Calculated properties

a mean-field microkinetic model on optB88-vdW//rev-vdW-DF2 (worse than guessing on published processes) run on copper thermal ALD on Cu(111), metal precursor [CuI]3, co-reactant HCOOH, doses: 10 Pa for 2 s then 100 Pa for 10 s, with 5 s purges (remark: this model missed its lab check; growth may be false or begin too cold, as the functionals may put it too far downhill; unlimited, CVD-like growth from an endless supply of gas) finished: net growth per cycle of copper at a deposition temperature of 300 °C = 0.34 atoms/nm², net growth per cycle of copper at a deposition temperature of 400 °C = 6.5 atoms/nm²